Simulation summary

Formula & Space group & Theory & Maximum local magnetic moment [μB] & Js [T] & Absolute spin polarisation at the Fermi level [%] & min(E_non-FM) − EFM [meV per magnetic atom] \\
\hline
Co3 In4 Rh1 & Im-3m & DFT-r2SCAN & 1.58 & 0.11 & 4 & -44 \\